r²SCAN gives a dilute Cu solute in WTaCN (space group Cm, monoclinic) a Cu solution energy E$_{sol}$ of 2.93 eV, a ΔH$_{sol}$(Cu) at saturation of 2.93 eV, a Cu solute misfit volume ΔV of -0.6 Å^3 and an excess of the dissolution enthalpy at saturation over its element-referenced value of 0.00 eV.